First-principles data

At the r2SCAN-D4//ωB97X-D3(BJ) level, gaseous MnCp(CO)(CNMe)⁻ (doublet, anion of: carbonyl(cyclopentadienyl)(methyl isocyanide)manganese) (remark: the quartet is spin-contaminated, so the true gap may differ much) shows a quartet–doublet electronic energy gap (E_Q − E_D) of 1.24 eV.

At the r2SCAN-D4//ωB97X-D3(BJ) level, gaseous Ni(allyl)(hfac)⁻ (doublet, anion of: (allyl)(hexafluoroacetylacetonato)nickel) shows a quartet–doublet electronic energy gap (E_Q − E_D) of 0.63 eV.

According to r2SCAN-D4//ωB97X-D3(BJ), gaseous TaCl2(OH)⁻ (doublet, rearranged, anion of: dichloro(hydroxo)tantalum) has a quartet–doublet electronic energy gap (E_Q − E_D) of 0.13 eV.

According to ωB97M-V//ωB97X-D3(BJ), gaseous Ni(OH)(dmamp)⁺ (doublet, cation of: (1-dimethylamino-2-methyl-2-propoxo)(hydroxo)nickel) has a quartet–doublet electronic energy gap (E_Q − E_D) of 0.47 eV.